## the aqueous cleavage of the Sc-O bond of Sc(OH)2(H2O)-OSi(OH)3 (a cluster model of a silicate of Sc) by HF, 3 further explicit waters, etchant at 1 mol/L, an alternative to the lowest path found, a path on which the metal first binds the new group
ωB97M-V/C-PCM//B3LYP-D4 results
remark: this method missed its lab check; the metal has fewer neighbors than in many solids, so may react far more easily than its film; the metal may hold too few waters; ωB97M-V's barriers on metals are below measured ones; forms with a further bridge, which can be much lower, were left out
free energy of activation ΔG$_{act}$ (25 °C, max. rise from reactants or any prior minimum): 61.0 kJ mol⁻¹

## SiGe cluster model Ge(SiH$_{3}$)$_{3}$-H undergoing Ge-H oxidation by aqueous ClO⁻, +3 explicit H2O, 1 M etchant, 1-step oxidation
ωB97M-V/SMD//B3LYP-D4 results
remark: this method missed its lab check; B3LYP-D4 and ωB97M-V disagree, so the saddle may be misplaced; only the oxidant's O transfer was searched, and its Cl transfer may be much faster; ωB97M-V's barriers for Ge and SiGe are far above those from measured etch rates
free energy of activation ΔG$_{act}$ (25 °C, max. rise from reactants or any prior minimum): 113.1 kJ mol⁻¹
common logarithm of the transition-state theory (TST) rate per bond per second in 1 molar etchant at 25 °C: -7.0
common logarithm of the per-bond second-order rate constant k$_{2}$ in L mol⁻¹ s⁻¹ (Eyring theory, 25 °C, infinite dilution): -7.0

## cleavage of the Ge–Si bond by aqueous NH$_{2}$O⁻ in the GeH(SiH$_{3}$)$_{2}$-SiH$_{3}$ cluster model of SiGe, 3 additional explicit water molecules, 1 M etchant, direct pathway without adduct formation
ωB97M-V/C-PCM//B3LYP-D4 results
remark: this method missed its lab check; ωB97M-V's barriers for Ge and SiGe are far above those from measured etch rates
free energy of activation ΔG$_{act}$ (25 °C, max. rise from reactants or any prior minimum): 124.1 kJ mol⁻¹
common logarithm of the transition-state theory (TST) rate per bond per second in 1 molar etchant at 25 °C: -9.0

## Ge–Ge bond rupture on OH⁻ attack in aqueous medium (germanium represented by the cluster Ge(GeH$_{3}$)(OH)$_{2}$–GeH$_{3}$), associative attack at 1 molar etchant, with 6 more water molecules included explicitly
PBE0-D3(BJ)/SMD//B3LYP-D4 results
remark: this method missed its lab check; ωB97M-V's barriers for Ge and SiGe are far above those from measured etch rates
free energy of activation ΔG$_{act}$ (25 °C, max. rise from reactants or any prior minimum): 65.7 kJ mol⁻¹
common logarithm of the transition-state theory (TST) rate per bond per second in 1 molar etchant at 25 °C: 1.3

## Si-N bond breaking by 2 HF (aqueous, Si3N4 cluster model Si(NH$_{2}$)$_{2}$(OH)-N(SiH$_{3}$)$_{2}$), explicit solvation by 3 extra waters, 1 molar etchant in preassociated form, associative channel, distinct from the lowest channel identified
ωB97M-V/C-PCM//B3LYP-D4 results
remark: this method missed its lab check; the vibrations don't confirm a saddle; ωB97M-V's Si-N barriers are far below those from measured etch rates
free energy of activation ΔG$_{act}$ (25 °C, max. rise from reactants or any prior minimum): 83.3 kJ mol⁻¹

## the aqueous cleavage of the Si-N bond of Si(NHSiH3)2(NH2)-NHSiH3 (a cluster model of silicon nitride) by H2F3⁻, 3 further explicit waters, etchant at 1 mol/L, associative path
PBE0-D3(BJ)/SMD//B3LYP-D4 results
remark: this method missed its lab check; probably overstates the barrier, as another protonated group would leave first; ωB97M-V's Si-N barriers are far below those from measured etch rates
free energy of activation ΔG$_{act}$ (25 °C, max. rise from reactants or any prior minimum): 38.6 kJ mol⁻¹
common logarithm of the transition-state theory (TST) rate per bond per second in 1 molar etchant at 25 °C: 6.0

## Si–N bond cleavage in Si(CH$_{3}$)(OH)$_{2}$-NHSiH$_{3}$ (SiCN cluster model) by HF$_{2}$⁻ and NH$_{4}$⁺ in aqueous solution, extra explicit H2O: 3, etchant: 1 mol/L, preassociated, mechanism: associative
PBE0-D3(BJ)/SMD//B3LYP-D4 results
remark: this method missed its lab check; ωB97M-V's Si-N barriers are far below those from measured etch rates
free energy of activation ΔG$_{act}$ (25 °C, max. rise from reactants or any prior minimum): 61.0 kJ mol⁻¹
log10 k (Eyring, per bond, k in s⁻¹, 25 °C, 1 M preassociated etchant): 2.1

## Si(OH)$_{3}$–CH$_{3}$ + HF (aqueous Si–C cleavage, low-k organosilicate cluster model), 1 further explicit water, etchant at 1 mol/L, associative path
r²SCAN-D4/SMD//B3LYP-D4 results
remark: this method missed its lab check
free energy of activation ΔG$_{act}$ (25 °C, max. rise from reactants or any prior minimum): 163.0 kJ mol⁻¹
common logarithm of the transition-state theory (TST) rate per bond per second in 1 molar etchant at 25 °C: -15.8

## breaking of the Ga-O bond in a cluster model of Ga$_{2}$O$_{3}$, Ga(OH)F(H$_{2}$O)-OGa(OH)$_{2}$(H$_{2}$O), by aqueous H$_{2}$O$_{2}$ along a pathway that preserves the latter's O-O bond, 1 M etchant, 3 more waters treated explicitly, bond from the metal to the incoming group forms first
r²SCAN-D4/SMD//B3LYP-D4 results
remark: this method missed its lab check; the metal has fewer neighbors than in many solids, so may react far more easily than its film; the metal may hold too few waters; ωB97M-V's barriers on metals are below measured ones; forms with a further bridge, which can be much lower, were left out
free energy of activation ΔG$_{act}$ (25 °C, max. rise from reactants or any prior minimum): 35.3 kJ mol⁻¹
common logarithm of the transition-state theory (TST) rate per bond per second in 1 molar etchant at 25 °C: 6.6

## the aqueous cleavage of the Ge-H bond of GeH3-H by NH2O⁻, 3 further explicit waters, etchant at 1 mol/L, an alternative to the lowest path found, direct path with no adduct
r²SCAN-D4/SMD//B3LYP-D4 results
remark: this method missed its lab check; ωB97M-V's barriers for Ge and SiGe are far above those from measured etch rates
free energy of activation ΔG$_{act}$ (25 °C, max. rise from reactants or any prior minimum): 119.8 kJ mol⁻¹

## Sn-O bond cleavage of the Sn(OH)$_{3}$-OIn(OH)$_{2}$(H$_{2}$O) cluster for an oxide of In, Ga, Zn or Sn such as IGZO or ITO, by HF in aqueous solution, 1 M etchant, 3 more waters treated explicitly, bond from the metal to the incoming group forms first
PBE0-D3(BJ)/SMD//B3LYP-D4 results
remark: this method missed its lab check; the metal has fewer neighbors than in many solids, so may react far more easily than its film; the metal may hold too few waters; ωB97M-V's barriers on metals are below measured ones; forms with a further bridge, which can be much lower, were left out
free energy of activation ΔG$_{act}$ (25 °C, max. rise from reactants or any prior minimum): 47.7 kJ mol⁻¹
common logarithm of the transition-state theory (TST) rate per bond per second in 1 molar etchant at 25 °C: 4.4

## reaction in which H$_{2}$O$_{2}$ oxidizes the Si-Si bond of the silicon model cluster Si(OH)$_{3}$-SiH$_{2}$OH in water, microsolvated by 3 additional H2O, etchant at 1 M, multistep oxidative route, not the lowest identified
r²SCAN-D4/SMD//B3LYP-D4 results
remark: this method missed its lab check
free energy of activation ΔG$_{act}$ (25 °C, max. rise from reactants or any prior minimum): 57.9 kJ mol⁻¹

## splitting of the silicon model compound Si(SiH$_{3}$)(OH)$_{2}$-SiH$_{3}$ at the Si-Si bond by the HF$_{2}$⁻ anion in water, associative attack at 1 molar etchant, with 2 more water molecules included explicitly
LC-ωPBE-D3(BJ)/SMD//B3LYP-D4 results
remark: this method missed its lab check
free energy of activation ΔG$_{act}$ (25 °C, max. rise from reactants or any prior minimum): 74.2 kJ mol⁻¹
common logarithm of the transition-state theory (TST) rate per bond per second in 1 molar etchant at 25 °C: -0.2

## aqueous cleavage of the Si-O bond of Si(OSiH3)2(SiH3)-OSiH3 (a cluster model of silicon's native oxide) by H3PO4, associative attack at 1 molar etchant, with 3 more water molecules included explicitly
PBE0-D3(BJ)/SMD//B3LYP-D4 results
remark: this method missed its lab check
free energy of activation ΔG$_{act}$ (25 °C, max. rise from reactants or any prior minimum): 75.3 kJ mol⁻¹
common logarithm of the transition-state theory (TST) rate per bond per second in 1 molar etchant at 25 °C: -0.4

## the aqueous cleavage of the Si-N bond of SiF2-NH in the ring SiF2NH(SiH2NH)3 (a cluster model of silicon nitride) by F⁻, 3 further explicit waters, etchant at 1 mol/L, an alternative to the lowest path found, associative path
LC-ωPBE-D3(BJ)/SMD//B3LYP-D4 results
remark: this method missed its lab check; ωB97M-V's Si-N barriers are far below those from measured etch rates
free energy of activation ΔG$_{act}$ (25 °C, max. rise from reactants or any prior minimum): 64.9 kJ mol⁻¹

## cleavage of the Ta–O bond by aqueous HF$_{2}$⁻ in the TaO(OH)$_{2}$-OTaO(OH)$_{2}$ cluster model of Ta$_{2}$O$_{5}$, 1 M etchant, 6 more waters treated explicitly, bond from the metal to the incoming group forms first
LC-ωPBE-D3(BJ)/SMD//B3LYP-D4 results
remark: this method missed its lab check; rough, as its top isn't a saddle; the metal has fewer neighbors than in many solids, so may react far more easily than its film; the metal may hold too few waters; ωB97M-V's barriers on metals are below measured ones; forms with a further bridge, which can be much lower, were left out
free energy of activation ΔG$_{act}$ (25 °C, max. rise from reactants or any prior minimum): 66.1 kJ mol⁻¹
common logarithm of the transition-state theory (TST) rate per bond per second in 1 molar etchant at 25 °C: 1.2